Simulation summary

compound, symmetry, case, theory, computed band gap [eV]
orthorhombic BaAu2Si, Pmmn, -, r2SCAN+rVV10, 0.00
rhombohedral ScAgSe2, R3m, -1.5% [0001] uniaxial strain, HSE06, 1.78
hexagonal YHBrI, P6_3mc, -, r2SCAN+D3(BJ), 3.52
La2Sc2InN5, R3m, on the lattice of Y2Sc2InN5, HSE06, 1.02